When a sheet of GeBi2Se2Te2 [R3m] (2 layers) is calculated with rev-vdW-DF2, the mean distance to the nearest neighbour is 2.943 Å, the height between the outermost atoms is 24.42 Å and the mean spacing of the layers is 13.55 Å.